Computed values

We ran DFT-PBEsol on the Σ19 (331)[1-10] symmetric tilt grain boundary in L12 Al3Sc (remark: not checked against measurements) and found that its grain boundary energy is 1.078 J/m2.
We ran a mean-field microkinetic model on rev-vdW-DF2 (worse than guessing on published processes) on thermal ALD of CuAl2 on Al-terminated θ-CuAl2(001) from Cu(P(CH3)3)(acac), then Al(CH3)3 (doses: 10 Pa for 2 s then 100 Pa for 10 s, with 5 s purges, acac: acetylacetonate) (remark: this model missed its lab check; the precursor already loosens a ligand as it lands; the model has no sink for the precursor's carbon, so any that stays limits growth; saturation is unsure, as dense layers rebuild the surface; no growth of CuAl2, with solid Al2O3 favoured; that may be false, as this functional puts deposition too far uphill; not yet steady) and found that its net growth per cycle (GPC) of Al at 100 °C is 0.00 atoms/nm², its net growth per cycle (GPC) of Cu at 100 °C is 0.012 atoms/nm², its net growth per cycle (GPC) of Al at 300 °C is 0.019 atoms/nm² and its net growth per cycle (GPC) of Cu at 300 °C is 0.00 atoms/nm².
When a single Zn atom adsorbed on a free-standing 1H-MoS2 monolayer containing one substitutional Re at one Mo site is calculated with RPBE on r2SCAN+rVV10 geometries (remark: not checked against measurements), the energy barrier for passing through the monolayer from the landing site is 4.90 eV.
When an In atom (neighbours O at 2.08, 2.15, 2.19, 2.24 and 2.30 Å; nearest metal Zn at 3.08 Å; 2.65 Å from the defect) at interstitial H (charge +1; as a hydroxyl; nearest metals Zn at 2.4 Å, In at 2.6 Å, In at 2.7 Å, Zn at 2.9 Å and Zn at 3.0 Å) in amorphous InGaZnO4 (cooled at 3 K/ps) is calculated with LAK on r2SCAN geometries (remark: such values missed their lab check, which had only other elements; a learned potential made the glass), the ¹¹⁵In quadrupole coupling C_Q (eQV_zz/h) is 197 MHz and the electric field gradient asymmetry parameter is 0.83.
We ran r2SCAN with HSE06 band edges + a hydrogenic model with r2SCAN's band mass on interstitial Ag in B-Ta2O5 in C2/c (in the growth that favours it most, with chemical potentials relative to the elements of 0 eV for Ag) (remark: a lower state may be missing; not checked against measurements) and found that its formation energy at the VBM for charge state 0 is 3.94 eV.
We ran PW6B95-D3(BJ)//ωB97X-D3(BJ) on the pre-reaction complex for the gas-phase reaction NH3 + Si(O)(OSiH3)2 → Si(OH)(NH2)(OSiH3)2 (singlet; second reactant: a molecular model of a silanone, which is an Si=O; surface modeled: silica) (remark: not checked against measurements) and found that its H_rel (298 K, separated reactants as zero) is -131.6 kJ mol⁻¹.
We ran LAK + Boltzmann transport with a constant mean free path on LaRu2Ge2 in I4/mmm (r2SCAN structure) (remark: not checked against measurements) and found that its orbital MR (B ⊥ I, Bλ = 100 T nm, three-axis average) is 0.53 %, its orbital MR (B ⊥ I, Bλ = 1000 T nm, three-axis average) is 19 %, its longitudinal orbital magnetoresistance Δρ/ρ at Bℓ = 100 T nm, averaged over three axes is 0.14 % and its longitudinal orbital magnetoresistance Δρ/ρ at Bℓ = 1000 T nm, averaged over three axes is 2.9 %.
When a surface Ni atom (bonded to 4 Si, and to Cl of the adsorbate; 0.2 Å above the adsorbate-free surface's top heavy atom) beside reacted GaCl3 (split into Cl2Ga (on Ni and Si) and Cl (on Si)) on clean (010)-oriented NiSi surface (Pnma convention, b shorter than a and c) (adsorption density 0.89 nm⁻²) is calculated with r2SCAN on r2SCAN+rVV10 geometries (remark: the thin slab distorts; the surface is metastable, as it has a lower form; other products may be lower), the ground-state Bader charge of Ni is -0.34 e and the q_Bader(Ni) with the core hole (hole charge included) is 0.01 e.